Computed values

Calculations on a neutral B interstitial in Pd7B3 (P63mc) (40-atom cell, Pd-rich) with PBEsol yield a defect formation energy of 2.14 eV.

With PBEsol, we obtain for Ti2CoNi3Al10 (Amm2) a formation enthalpy of -0.55 eV/atom.

Calculations on tetragonal antiperovskite Li2HOCl with rVV10 yield a formation enthalpy of -1.81 eV/atom.

Calculations on the (11-20) surface of HgZn4STe4 (R3m) (4.3 Å film) with HSE06 yield a VBM depth below vacuum of 5.98 eV.